Within PBEsol on HSE06 geometries, an In$_\text{P}$ center in ZB InP (charge +3, spin 1/2, about Cs symmetry, nucleus: P with 4 In at 2.54 to 2.56 Å, 7.39 Å from the atom with the most spin, mean of 2 alike) (remark: this charge is never the stable one; the isotropic part lacks core polarization; in a test radical the isotropic part was over 25% off the all-electron value) is found to have an isotropic component of the phosphorus-31 hyperfine tensor of 20.6 MHz and an anisotropic part of the ³¹P hyperfine tensor, (A∥ − a$_{iso}$)/2 of 5.67 MHz.

Within r2SCAN on HSE06 geometries, F on O's site next to P on Si's site in Si2N2O (Cmc21) (charge -1, spin 1/2, about C1 symmetry, nucleus: P with 3 N at 1.74 to 2.13 Å and 1 Si at 2.49 Å, part of the defect and with the most spin) (remark: this charge is never the stable one; the isotropic part lacks core polarization) is found to have an isotropic component of the phosphorus-31 hyperfine tensor of 308 MHz and an anisotropic part of the ³¹P hyperfine tensor, (A∥ − a$_{iso}$)/2 of 180 MHz.

Within DFT-HSE06, a Pt$_\text{Ga}$ center in zinc-blende GaP (F$\bar{4}$3m) (charge -2, spin 1/2, about Cs symmetry, nucleus: P with 4 Ga at 2.35 to 2.38 Å, 5.87 Å from the atom with the most spin, mean of 4 alike) (remark: the isotropic part lacks core polarization) is found to have an isotropic component of the phosphorus-31 hyperfine tensor of 50.3 MHz and an anisotropic part of the ³¹P hyperfine tensor, (A∥ − a$_{iso}$)/2 of 7.43 MHz.

The Cl$_\text{C}$–P$_\text{Si}$ complex in 4H-SiC (P6$_{3}$mc) (4H polytype, charge +1, spin 1/2, on the hexagonal site of C and the hexagonal site of Si, about Cs symmetry, nucleus: P with 3 C at 1.81 Å and 3 Si at 2.47 Å, part of the defect, 4.25 Å from the atom with the most spin) was studied in r2SCAN on HSE06 geometries (remark: rough, as it's sensitive to the k-mesh; the isotropic part lacks core polarization), where its isotropic component of the phosphorus-31 hyperfine tensor equals 7.27 MHz and its anisotropic part of the ³¹P hyperfine tensor, (A∥ − a$_{iso}$)/2 equals 0.14 MHz.